Computed values

| crystal | symmetry | case | functional | E_surf [J m-2] | measured |
|---|---|---|---|---|---|
| α-B2O3 | P3121 | (10-11) surface | DFT-r2SCAN | 0.38 | B2O3 (phase not stated): mean surface energy = 0.096 J/m² (solid) |